Calculated properties

VZn (P4/nmm) was studied in DFT-r2SCAN, where its net spin moment equals 0.00 μB per atom.
YClF2 (Cmcm) was studied in HSE06+D3, where its net spin moment equals 0.00 μB per atom.
Within HSEsol, CaCu<sub>15</sub>ZnGa<sub>15</sub>Te<sub>32</sub> (P1, triclinic) is found to have a net spin moment of 0.00 μB per atom.
LaBO3 (C2/c) was studied in r2SCAN+rVV10, where its net spin moment equals 0.00 μB per atom.
Within r2SCAN+rVV10, Ca3TeSe2 (P-3m1) is found to have a net spin moment of 0.00 μB per atom.
Hf<sub>2</sub>Zr<sub>2</sub>N<sub>5</sub>H (C2, monoclinic) was studied in DFT-PBEsol, where its net spin moment equals 0.00 μB per atom.
Within r2SCAN+rVV10, Rb<sub>2</sub>PdAu<sub>2</sub> (Cmce, orthorhombic) is found to have a net spin moment of 0.00 μB per atom.
MnPd<sub>12</sub>Bi<sub>3</sub> (P4/mmm, tetragonal) was studied in DFT-r2SCAN (remark: the magnetic order is undecided), where its net spin moment equals 0.31 μB per atom.
Within DFT-r2SCAN, Fe2Pt (I41/amd) is found to have a net spin moment of 2.12 μB per atom.
Within r2SCAN+rVV10, Mg2InPSe2 (P63mc) is found to have a net spin moment of 0.00 μB per atom.
Within r2SCAN+rVV10, CsSc<sub>13</sub>Hf<sub>2</sub>Se<sub>12</sub>S<sub>12</sub> (P2/m, monoclinic) is found to have a net spin moment of 0.00 μB per atom.
CrIr<sub>3</sub> (P6<sub>3</sub>/mmc, hexagonal) was studied in DFT-r2SCAN, where its net spin moment equals 0.25 μB per atom.
Within r2SCAN+rVV10, Mg2HfSe4 (P4122) is found to have a net spin moment of 0.00 μB per atom.
Within DFT-r2SCAN, Lu2Ge2O7 (C2/m) is found to have a net spin moment of 0.00 μB per atom.
Within r2SCAN+D4, lanthanum tritelluride (P2<sub>1</sub>/m, monoclinic) is found to have a net spin moment of 0.00 μB per atom.
Within r2SCAN+rVV10, Tl(SO<sub>4</sub>)F (C2/c, monoclinic) is found to have a net spin moment of 0.00 μB per atom.
Within r2SCAN+rVV10, LiGeSi3As4 (Pbam) is found to have a net spin moment of 0.00 μB per atom.
LiY<sub>2</sub>Mg<sub>10</sub>Si (P4/nmm, tetragonal) was studied in DFT-r2SCAN (remark: the magnetic order is undecided), where its net spin moment equals 0.04 μB per atom.
Sn<sub>5</sub>As<sub>6</sub> (P-3m1, trigonal) was studied in DFT-r2SCAN, where its net spin moment equals 0.00 μB per atom.
Within DFT-r2SCAN, RaBa<sub>23</sub>Bi<sub>15</sub>O<sub>61</sub>(NO<sub>3</sub>) (R3m, rhombohedral) is found to have a net spin moment of 0.00 μB per atom.
Hf<sub>11</sub>Ti<sub>35</sub>AlSi (Pm, monoclinic) was studied in DFT-r2SCAN, where its net spin moment equals 0.00 μB per atom.
Within r2SCANh, YFe<sub>2</sub>O<sub>5</sub> (Pbam, orthorhombic) is found to have a net spin moment of 0.00 μB per atom.
BaPbHf2O6 (Fm-3m) was studied in DFT-r2SCAN, where its net spin moment equals 0.00 μB per atom.
Within DFT-r2SCAN, ZrMoC<sub>2</sub> (R-3m, rhombohedral) is found to have a net spin moment of 0.00 μB per atom.
Within DFT-r2SCAN, Ni<sub>2</sub>Co<sub>3</sub>Te<sub>8</sub> (P-3m1, trigonal) is found to have a net spin moment of 0.00 μB per atom.
strontium scandate (Cmcm, orthorhombic) was studied in DFT-r2SCAN, where its net spin moment equals 0.00 μB per atom.
ZnBe<sub>4</sub>S<sub>5</sub> (Cmc2<sub>1</sub>, orthorhombic) was studied in DFT-r2SCAN, where its net spin moment equals 0.00 μB per atom.
HgGa2SnP4 (I-4) was studied in r2SCAN+rVV10, where its net spin moment equals 0.00 μB per atom.
Within DFT-r2SCAN, NaCa<sub>3</sub>GdPd<sub>11</sub>O<sub>16</sub> (Cm, monoclinic) (remark: the magnetic order is undecided) is found to have a net spin moment of 0.22 μB per atom.
Ni<sub>6</sub>Zn<sub>2</sub>Ga<sub>3</sub>Al (P3m1, trigonal) was studied in DFT-r2SCAN, where its net spin moment equals 0.00 μB per atom.
AuAl<sub>36</sub>B<sub>11</sub>N<sub>48</sub> (P1, triclinic) was studied in DFT-r2SCAN (remark: the magnetic order is undecided), where its net spin moment equals 0.02 μB per atom.
Within DFT-r2SCAN, Mn<sub>4</sub>CoAs<sub>4</sub> (I4/m, tetragonal) is found to have a net spin moment of 0.00 μB per atom.